magnesia, Sc_{Mg}–N_{O}, charge 0, atom: Mg with 1 N at 2.10 Å and 5 O at 2.12 to 2.13 Å, 2.1 Å from the defect by HSE06 ΔSCF on r2SCAN geometries (remark: such values missed their lab check, which had only other elements; the frozen core may make Mg's shifts 10 to 20% too large) => change in magnesium 2p binding energy from its perfect-crystal value -0.48 eV